{"compound": "TiSi2", "space_group": "Cmcm", "system": "free-standing 0.78 nm diameter [100] nanowire, 12 atoms per repeat, as Ti4Si8", "method": "PBEsol on rescaled r2SCAN geometries", "density of states at the Fermi level [states/(eV atom)]": 0.904}
{"compound": "HfZrO₄", "space_group": "Pc", "system": "Hᵢ-W_{Hf}, net spin 2 μB at charge -1 and 1 μB at charge -2, in a metastable form at charge -1", "method": "DD-r2SCAN", "generalized coordinate change ΔQ, charge states -1/-2 [amu^½ Å]": 4.41, "ΔR_max between charge states -1 and -2 [Å]": 0.50}
{"compound": "(-111) face of monoclinic-phase HfO₂ hydroxylated to 2.3 terminal and 2.3 bridging OH nm⁻² with 2.3 coadsorbed H₂O nm⁻²", "system": "O atom (bonded to H and C, and to Hf of the surface) of intact adsorbed MeOH, coverage 0.76 per nm²", "method": "HSE06 ΔSCF on r2SCAN+rVV10 geometries", "remark": "not checked against measurements", "O 1s core-electron binding energy shift (ΔCEBE) relative to O bonded to H and C in an isolated methanol molecule [eV]": -0.41}
{"compound": "GaN", "space_group": "P6₃mc", "system": "recoil event initiated on the gallium sublattice, wurtzite structure, bonded to 4 N, 192-atom cell at 0 K, kicked about 3° off [000-1], 69° from pointing at a bonded neighbour, on a line that passes 0.2 Å from the N atom 3.2 Å ahead, one trajectory after a recoil of 51.4 eV", "method": "RPBE on r2SCAN geometries", "remark": "not checked against measurements", "excess energy of the relaxed damaged cell over the undamaged cell [eV]": 6.00}
{"compound": "the aqueous cleavage of the P-O bond of PO(OH)2-OSi(OH)3 (a cluster model of phosphosilicate glass) by HF", "system": "3 further explicit waters, etchant at 1 mol/L, associative path", "method": "PBE0-D3(BJ)/SMD//B3LYP-D4", "remark": "this method missed its lab check; the change with temperature is unreliable", "log10(k_Eyring/s⁻¹) per bond at 80 °C with 1 mol/L etchant": -5.4}
{"compound": "amorphous SiO2 with 4.1 OH per nm²", "system": "reaction (O)2Zr(C5H5)(NMe2)* + H2O → (O)2Zr(C5H5)(OH)* + HNMe2 (co-reactant's ligand exchange; following O-H* + ZrCp(NMe2)3 → O-Zr(C5H5)(NMe2)2* + HNMe2 and then O-H* + O-Zr(C5H5)(NMe2)2* → (O)2Zr(C5H5)(NMe2)* + HNMe2; the grafted Zr is bonded to two O of the surface), 1.45 nm² cell", "method": "r2SCAN+rVV10", "remark": "this method missed its lab check on barriers; a higher saddle may lie on the way; one patch of a glass that a learned potential made; the reference surface relaxed to a lower form", "E(TS) − E(adsorbed reactants) [eV]": 0.57, "ΔE‡ relative to separated reactants [eV]": -0.12, "ΔE‡_rev (adsorbed products → TS) [eV]": 0.94, "largest energy rise from any state to any later state along the reaction coordinate, including product desorption [eV]": 0.74}
{"compound": "amorphous indium gallium oxide with an atomic In:Ga ratio of 1:2", "system": "O atom (bonded to 1 In and 2 Ga at 1.82 to 2.11 Å), defect-free, quenched sample 7", "method": "HSE06 on r2SCAN geometries", "remark": "such values missed their lab check; a learned potential made the glass", "NQCC C_Q for ¹⁷O [MHz]": 6.24}
{"compound": "CH₂ on C₆H₆-precovered Mo(110) (1.7 C₆H₆/nm²)", "system": "1.75 nm² cell", "method": "RPBE//rev-vdW-DF2", "remark": "the same calculation in rev-vdW-DF2 missed its lab check on clean surfaces; the clean surface's cell may differ in width", "ΔΔE_ads vs. clean surface (positive = weaker binding) [eV]": 0.12}
{"compound": "a free-standing (101) film of 6 cation layers cut from anatase (I41/amd) TiO2", "system": "2×1 cell, bare, doped with 1 Sr for Ti and 1 O vacancy per 39 Å² cell, dopants in the outermost cation layer", "method": "r2SCAN+rVV10", "remark": "this method missed its lab check; includes a lasting rearrangement of the host", "segregation energy from the film center, negative if favorable [eV per Sr]": -1.449}
{"compound": "α-AlF3(01-12) at its fivefold site", "system": "top Al atom (originally bonded to 5 F) carrying 2 CF3COO (the surface has 2 F fewer), 1.92 nm² cell", "method": "r2SCAN+rVV10", "remark": "a state may be metastable", "Al Bader charge [e]": 2.65, "total Bader charge of the ligands [e]": -1.74, "Δz of the Al atom (positive outward) [Å]": 0.21, "shortest Al–surface bond length [Å]": 1.77, "number of unbroken bonds between the Al atom and the surface": 4}
{"compound": "SiH₃Cl* dissociation to SiH₂Cl* + H* on the (112) face of Si-terminated tetragonal WSi₂ carrying 4.0 N(CH₃)₂ per nm²", "system": "1.24 nm² cell", "method": "r2SCAN+rVV10//rev-vdW-DF2", "remark": "the same calculation in rev-vdW-DF2 missed its lab check on clean surfaces' barriers; the clean surface's value is doubtful; it binds differently on the clean surface", "ΔETS relative to the clean surface (gas-phase reference for both) [eV]": 0.38}
{"compound": "Si₀.₅Ge₀.₅(100)-(2×1):H surface (one H per dimer atom)", "system": "reaction Si-H* + AlCl3 → Si-AlCl2* + HCl (ligand exchange on a hydrogen-ended surface), 1.22 nm² cell", "method": "HSE06-D3(BJ)//r2SCAN+rVV10", "remark": "not checked against measurements; one random arrangement of the alloy", "surface reaction barrier from the adsorbed reactant, E_act [eV]": 1.41, "apparent activation energy (TS relative to the separated reactants) [eV]": 0.45, "ΔE‡_rev (adsorbed products) [eV]": 0.30, "overall barrier height, largest energy difference between any state and a later, higher one, counting desorption [eV]": 1.65}
{"compound": "hydroxylated anatase TiO₂(001) at a terminal OH coverage of 4.7 nm⁻²", "system": "surface O atom (bonded to 2 Ti, and to Ti of the adsorbate; 0.8 Å below the adsorbate-free surface's top heavy atom) beside intact adsorbed TiCl4, coverage 0.78 per nm²", "method": "r2SCAN on r2SCAN+rVV10 geometries", "remark": "the real surface's full reconstruction is left out; a bond of the surface opens", "Bader atomic charge q(O) in the electronic ground state [e]": -1.13, "Bader charge on O in the core-hole state, including the charge of the hole [e]": -0.73}
{"compound": "non-crystalline In–Ga–Zn oxide with [In]:[Ga]:[Zn] = 1:2:1", "system": "O atom (bonded to 2 Ga and 1 Zn; 2.48 Å from the defect) at interstitial H (charge -1; as a hydroxyl; nearest metals Ga at 2.3 Å, Ga at 2.4 Å, In at 2.5 Å, Ga at 2.6 Å and In at 2.9 Å)", "method": "HSE06 on r2SCAN geometries", "remark": "such values missed their lab check; a learned potential made the glass; metals trap two of the electrons, and in HSE06 such forms are almost never as stable as charge +1; includes a lasting rearrangement of the glass", "NQCC C_Q for ¹⁷O [MHz]": 6.04}
{"compound": "rutile SnO₂", "system": "point defect Os_{Sn}, charge +3, spin 1/2, about D2h symmetry, nucleus: Sn with 6 O at 2.05 to 2.12 Å, 5.87 Å from the atom with the most spin, mean of 4 alike", "method": "PBEsol on HSE06 geometries", "remark": "the isotropic part lacks core polarization", "isotropic component of the tin-119 hyperfine tensor [MHz]": -43.8, "axial component b of the tin-119 hyperfine tensor (A∥ = A_iso + 2b) [MHz]": -1.72}
{"compound": "Re(0001) (clean surface)", "system": "ordered monolayer of the amine C8H19N (R-NH2 → RNH2*, R = octyl), 5.08 molecules per nm², 1 per cell", "method": "optB88-vdW on rev-vdW-DF2 geometries", "remark": "this kind of calculation missed its lab check; such changes were mostly too negative; noisy by about 0.05 eV", "coating-induced work function change [eV]": -3.07}
{"compound": "TiN", "space_group": "Fm-3m", "system": "randomly placed Cu atoms on Ti sites, 2.9 per 100 lattice sites, or 6% of the Ti sites, atoms at rest, averaged over directions", "method": "r2SCAN + Kubo-Greenwood on PBEsol geometries", "ρ_res [μΩ-cm]": 22.2, "residual resistivity per unit defect concentration [μΩ cm per % of sites]": 7.7}
{"compound": "abstraction reaction RuH₂(PF₃)₄ + CH₃ → RuH(PF₃)₄ + CH₄ in the gas phase", "method": "ωB97M-V//ωB97X-D3(BJ)", "remark": "this method missed its lab check on activation energies", "ΔH‡(298 K) relative to separated reactants on the doublet surface [kJ/mol]": 1.1}
{"compound": "surface step Al(C₂H₅)₃(ads) → Al(C₂H₅)₂(ads) + C₂H₅(ads) on Al/Sc-terminated Al₃Sc(111) with a preadsorbed I coverage of 5.2 nm⁻²", "system": "1.16 nm² cell", "method": "harmonic transition-state theory on r2SCAN+rVV10//rev-vdW-DF2", "remark": "the same calculation in rev-vdW-DF2 missed its lab check on clean surfaces' barriers; the saddle has no imaginary mode on a rigid slab; any barrier to entering the layer is left out; may be too fast, as any rise to the separated fragments isn't counted", "log10(sr) at 300 °C, with sr the reactive sticking coefficient without blocking by the layer": -4.0}
{"compound": "the gas-phase insertion SiH(CH3)3 + SiF2 → CH3Si(CH3)2SiHF2", "method": "transition-state theory with Eckart tunneling on PW6B95-D3(BJ)//ωB97X-D3(BJ)", "remark": "the same calculation in ωB97M-V missed its lab check on rates; may be far slower at low pressure", "log10 k at 100 °C (high-pressure limit, k in cm³ molecule⁻¹ s⁻¹)": -26.2, "log10 k at 200 °C (high-pressure limit, k in cm³ molecule⁻¹ s⁻¹)": -23.6, "log10 k at 300 °C (high-pressure limit, k in cm³ molecule⁻¹ s⁻¹)": -21.9, "log10 k at 400 °C (high-pressure limit, k in cm³ molecule⁻¹ s⁻¹)": -20.7}
{"compound": "non-crystalline In–Ga–Zn oxide with [In]:[Ga]:[Zn] = 1:3:2", "system": "Ga atom (bonded to 4 O; 3.13 Å from the defect) at interstitial H (charge +1; as a hydroxyl; nearest metals Zn at 2.3 Å, Ga at 2.3 Å, Zn at 2.8 Å, Ga at 2.9 Å and Ga at 3.0 Å)", "method": "LAK on r2SCAN geometries", "remark": "such values missed their lab check; a learned potential made the glass; includes a lasting rearrangement of the glass", "⁷¹Ga C_Q [MHz]": 24.9}
{"compound": "Mg₃CdTe₄", "space_group": "P-43m", "system": "vanadium substitutional on magnesium, an ordered alloy", "method": "HSE06", "remark": "spin-orbit coupling matters here, and is left out; less sure for a partly filled d or f shell; the host's gap may be too narrow; this method missed its lab check", "(+1/0) CTL above the VBM [eV]": 0.96, "(+1/0) CTL below the CBM [eV]": 1.79}
{"compound": "cyclo[C(CH₃)CH₂CH₂CHCH](ads) on HfN(100), Hf/N-terminated", "method": "optB88-vdW//rev-vdW-DF2", "remark": "the same calculation in rev-vdW-DF2 missed its lab check", "reaction energy of formation from gaseous CH₄ and gaseous H₂ [eV]": 4.20}
{"compound": "CoSi₂(111) (bare, Si-Co-Si termination)", "system": "C atom (bonded to 3 H and In; one of 3 alike) of intact adsorbed InMe3, coverage 0.91 per nm²", "method": "r2SCAN ΔSCF on r2SCAN+rVV10 geometries", "remark": "its lab check passed, but had no case like this; at best metastable, as a reacted form is lower", "C 1s core-level binding energy relative to EF (calibrated against one experimental peak) [eV]": 281.83}
{"compound": "the reaction Pt(CH3)2(CO)2* → Pt(CH3)2(CO)* + CO* on Si-terminated PtSi(011) (axes b < a < c) precovered with 5.7 Cl per nm²", "system": "1.58 nm² cell", "method": "harmonic transition-state theory on rev-vdW-DF2", "remark": "this method missed its lab check on clean surfaces' barriers; the surface itself rearranges; may be too fast, as any rise to the separated fragments isn't counted", "log10 of the forward rate constant in s⁻¹ at 200 °C": 0.4, "log10 of the forward rate constant in s⁻¹ at 300 °C": 2.7, "log10 of the forward rate constant in s⁻¹ at 400 °C": 4.3}
{"compound": "single layer SnSiTe₂ of SnS type (upper: Si and Te, lower: Sn and Te)", "system": "in a form with the polar displacement turned along the zigzag axis, on the polar form's lattice", "method": "r2SCAN", "remark": "not checked against measurements; the gap closes away from the polar form, so it's sensitive to the k-mesh", "E_tot w.r.t. the polar form [meV per 4-atom cell]": 339.83}
{"compound": "Si dangling bond with back-bonds to two Si and one Ge near the interface between the HfO₂/SiO₂ bilayer and Si₀.₇₅Ge₀.₂₅(001) pseudomorphic to Si", "system": "0.4 Å into the Si0.75Ge0.25 from interface 1, the upper (001) face of Si0.75Ge0.25 against SiO2, total charge -1, reaction: Si-H → H in one of that atom's back bonds", "method": "HISS + transition-state theory with a kT/h prefactor", "remark": "one path at one site in one model; the bonds that change differ from those named; the same calculation in HSE06 missed its lab check", "log10 of the ZPE-corrected reverse rate constant in s⁻¹ at 125 °C": 8.7, "log10 of the ZPE-corrected reverse rate constant in s⁻¹ at 400 °C": 10.6}
{"compound": "reactant complex of the gas-phase ligand exchange Mo((CH3)3CN)2Cl2 + AlH3 → MoH((CH3)3CN)2Cl + AlH2Cl", "system": "singlet", "method": "PBE0-D3(BJ)//ωB97X-D3(BJ)", "remark": "not checked against measurements", "relative enthalpy ΔH at 298 K (isolated reactants taken as zero) [kJ/mol]": -126.2}
{"compound": "Ru", "space_group": "Fm-3m", "system": "in compression along [111], other stresses relaxed", "method": "r2SCAN", "min. phonon freq. (4% compressive strain, small-supercell q-points, excl. Γ acoustic modes, imaginary if < 0) [THz]": 1.91}
{"compound": "amorphous InGaZnO₄ surface model (OH coverage = 6.9 nm⁻²)", "system": "band of the Si-O stretch of O bonded to Ga and Si (mixed with the Ga-O stretch of O bonded to Ga and Si; one mode per cell) at the reacting site before the step O-H* + O-SiMe2(NMe2)* → (O)2SiMe2* + HNMe2 (earlier: SiMe2(NMe2)2 binds at O-H and loses NMe2 as HNMe2), 1.2 nm² cell", "method": "rev-vdW-DF2", "remark": "such values missed their lab check in r2SCAN+rVV10; one small patch, and a learned potential made the glass", "band position (harmonic approximation) [1/cm]": 960}
{"compound": "Ge-H oxidation of GeH₃-H by ClO⁻(aq)", "system": "3 further explicit waters, etchant at 1 mol/L, one-step oxidation", "method": "ωB97M-V/SMD//B3LYP-D4", "remark": "this method missed its lab check", "Gibbs free energy of association of the separated reactants into the reactant complex at 25 °C [kJ/mol]": 27.4, "Gibbs energy of the transition state relative to the separated reactants (Ge-O forms, H-O forms, Ge-H breaks and O-Cl breaks, 25 °C) [kJ/mol]": 134.8, "relative Gibbs energy of the post-reaction complex (25 °C, separated reactants as zero) [kJ/mol]": -318.9}
{"compound": "Si/Rh(110) (single adatom)", "method": "PBEsol", "remark": "the same calculation in r2SCAN+rVV10 missed its lab check on barriers", "hopping diffusion barrier E_hop along the lowest-barrier direction [eV]": 0.267, "adatom migration barrier for hopping in the second most favourable direction [eV]": 1.497, "adatom–surface atom exchange barrier, Eex [eV]": 0.675}